Computed values

## triclinic C$_{26}$H$_{24}$Cl$_{2}$CoN$_{8}$O$_{10}$S$_{2}$ in P$\bar{1}$
r²SCAN+rVV10 results
site moments (Co): 2.58 μB

## orthorhombic Fe$_{2}$Pt$_{3}$ in Fdd2
r²SCAN results
site moments (Fe): 3.36 μB

## orthorhombic Ag$_{3}$Cr$_{2}$O$_{8}$ in Cmce
r²SCAN results
site moments (Cr): -0.04 μB

## cubic K$_{2}$SrNi(NO$_{2}$)$_{6}$ in Fm$\bar{3}$
r²SCAN+U results
site moments (Ni): 1.59 μB
site moments (N): 0.03 μB

## tetragonal VNi$_{14}$Cu in P4/mmm
r²SCAN results
site moments (V): -0.66 μB

## CuGaCr4Se8 in F-43m
r²SCAN results
site moments (Cu): -0.09 μB
site moments (Ga): 0.03 μB
site moments (Cr): 2.91 μB

## monoclinic KNiFe$_{2}$Cl$_{8}$ in C2/m
r²SCAN+U+rVV10 results
site moments (Ni): -1.65 μB
site moments (Fe): 3.69 μB

## tetragonal MnNi$_{5}$Te in P4/mmm
r²SCAN results
site moments (Mn): 3.66 μB